DFT results

| formula | system | theory | remark | min. V-O bond distance [Å] | longest V–O bond [Å] | shortest V–O bond length to the surface [Å] | max. V-O bond length (adsorbate-substrate) [Å] | Δz above the uppermost heavy atom of the adsorbate-free surface [Å] |
|---|---|---|---|---|---|---|---|---|
| SiO2 (amorphous, 4.1 surface OH per nm²) | V atom (in C3H7O2V; bonded to 2 O, and to 2 O of the surface) of the adsorbed product of the step O-H* + O-VO(OiPr)2* → (O)2VO(OiPr)* + iPrOH (earlier: VO(OiPr)3 binds at O-H and loses OiPr as iPrOH), adsorption density 0.69 nm⁻² | r2SCAN+rVV10 | one small patch, and a learned potential made the glass; the surface is metastable, as it has a lower form; the product may have lower forms | 1.57 | 1.75 | 1.77 | 1.82 | 0.6 |